At the DFT (PBEsol) level, the (010) surface of NbWMo in Fmm2 (11.3 Å film) shows a mean distance to the nearest neighbour of 2.701 Å, a distance between the film's outermost nuclei of 9.058 Å and a shortest distance between two atoms of 2.665 Å.
According to DFT (PBEsol), the (0 0 1) surface plane of manganese sulfide in Fm-3m (9.9 Å thin film) (remark: not the ground state; doubtful: the reference from which the result counts may be unsound) has a surface energy of 0.48 J/m2.
At the rSCAN level, the (0 0 1) surface plane of rock-salt tin telluride in Fm-3m (9.4 Å thin film) (remark: doubtful: it includes the strain energy of another functional's geometry) shows a surface energy of 0.23 J/m2.
According to DFT (PBEsol), InSn in C2/m has a shortest distance between two atoms of 3.299 Å.